Calculated properties

PW6B95-D3(BJ)//ωB97X-D3(BJ) predicts that the gas-phase reaction CH3CH2OH + cyclo[OSiH2OSiH2OSiH2OSiH2] → CH3CH2OSiH2OSiH2OSiH2OSiH2OH (second reactant: a molecular model of a siloxane ring of four Si; surface modeled: silica) (remark: not checked against measurements) has an enthalpy change of the reaction at 298 K of -19.0 kJ mol⁻¹.
optB88-vdW//PBE0-D3(BJ) gives the gas-phase reaction CF2CCHCCF → CFCCHCCF + F (remark: not checked against measurements) a reaction enthalpy ΔrH at T = 298 K of 471.5 kJ mol⁻¹.